Simulation summary

[AM05] SnGe3STeSe2 [Pm] (remark: doubtful: the cell and its end members may not have kept one structure): energy of mixing from SnGe3STe3 and SnGe3SSe3 in the Pm structure = -6.652 meV/atom